Computed values

monoclinic ordered K₂PdTe₁.₅Se₀.₅ (space group Cm); r²SCANh (remark: doubtful: it includes the strain energy of another functional's geometry); energy of mixing from K2PdSe2 and K2PdTe2 in the Cmc21 structure 10.68 meV/atom
K4Pd2TeSe3 (space group Cm); r²SCANh (remark: doubtful: it includes the strain energy of another functional's geometry); energy of mixing from K2PdSe2 and K2PdTe2 in the Cmc21 structure 10.04 meV/atom